compound & symmetry & case & theory & remark & isotropic ⁴⁵Sc hyperfine coupling a [MHz] & axial ⁴⁵Sc hyperfine coupling b (A∥ = a + 2b) [MHz] \\
\hline
4H-CSi & P63mc & defect pair of an aluminum dopant on a silicon site and a scandium dopant on a silicon site (AlSi–ScSi), 4H polytype, charge -1, spin 1/2, on the hexagonal site of Si and the quasi-cubic site of Si, about Cs symmetry, nucleus: Sc with 4 C at 2.09 to 2.17 Å, part of the defect, 2.14 Å from the atom with the most spin & r2SCAN on HSE06 geometries & transition-metal guests' couplings missed their lab check & 88.3 & 32.3 \\
hafnium zirconium oxide (HfZrO4) & Pc & defect pair of a fluorine dopant on an oxygen site and a scandium dopant on a hafnium site (FO–ScHf), polar orthorhombic phase, Hf and Zr in alternate (001) planes, charge -1, spin 1/2, on the O site with 2 Hf and 1 Zr at a mean 2.11 Å, about C1 symmetry, nucleus: Sc with 6 O at 2.11 to 2.34 Å and 1 F at 2.13 Å, part of the defect, 3.97 Å from the atom with the most spin & HSE & transition-metal guests' couplings missed their lab check & 0.62 & 0.27 \\
wurtzite GaN & P63mc & Sc on Ga's site next to a vacancy of N, charge +2, spin 1/2, about Cs symmetry, nucleus: Sc with 3 N at 2.02 to 2.05 Å, part of the defect and with the most spin & DD-PBE0 on HSE06 geometries & transition-metal guests' couplings missed their lab check & 165 & 19.0 \\